[In(C₂H₃N₃)(OH)(H₂O)₄]²⁺ in aqueous solution (octahedral, singlet, ligand bound by 1 ring N, protonated at ring N; ligand, in any protonation state: 1,2,3-triazole) was studied in B3LYP-D4/C-PCM with no outer waters, where its bond length from In to the ligand's ring N equals 2.242 Å, its bond length from In to hydroxide equals 2.048 Å and its bond length from In to water equals 2.258 Å.

Within B3LYP-D4/C-PCM with no outer waters, [In(C₆H₄N₃)(H₂O)₆]²⁺ in aqueous solution (pentagonal bipyramidal, singlet, ligand bound by 1 ring N; ligand, in any protonation state: benzotriazole) is found to have a bond length from In to the ligand's ring N of 2.149 Å, a shortest bond length from In to water of 2.200 Å and a longest bond length from In to water of 2.352 Å.